{"compound": "tetragonal thallium monosulfide", "space_group": "I4/mcm, No. 140", "system": "(101) surface, thickness t = 7.7 Å", "method": "LDA", "CBM depth below vacuum [eV]": 4.0}
{"compound": "TlCrOsO6", "space_group": "P312, No. 149", "system": "(11-20) surface, thickness t = 10.2 Å", "method": "HSE06", "CBM depth below vacuum [eV]": 6.1}
{"compound": "NaSr3Sb2H", "space_group": "Immm, No. 71", "system": "(100) surface, thickness t = 4.7 Å", "method": "HISS", "CBM depth below vacuum [eV]": 1.4}
{"compound": "CrGaSe3", "space_group": "Cmc21, No. 36", "system": "2D sheet, 2-layer", "method": "HSE06", "CBM depth below vacuum [eV]": 4.8}